rev-vdW-DF2 gives an ordered monolayer of the phosphonic acid C8H19O3P (R-PO(OH)2 → RPO3H* + H*, R = octyl, H* on a surface anion) on ZrO2(001) (monoclinic, clean surface) (2.48 molecules/nm², 2 per cell) (remark: this kind of calculation missed its lab check; protons moved, so the layer isn't quite the equation's product; includes a rearrangement of the surface) a monolayer thickness (from the uncoated surface's top atom to the molecules', not counting H) of 6.6 Å.